triclinic CuV2O6 [No. 2], (100) surface, film thickness 6.9 Å by GGA-PBEsol → electron affinity 6.26 eV
fluorite CdF2 [No. 225], (110) surface, film thickness 15.2 Å by PBE0@PBE → electron affinity 3.67 eV [experiment: CdF2 (fluorite, Fm-3m): electron affinity = 4 eV (single crystal, photoemission yield)]
orthorhombic ordered Sc0.8In0.2N [No. 71], (010) surface, film thickness 4.6 Å by GGA-PBE → electron affinity 2.79 eV
GeSnSTe [R3m], (11-20) surface, 4.2 Å film by GGA-PBE → electron affinity 3.77 eV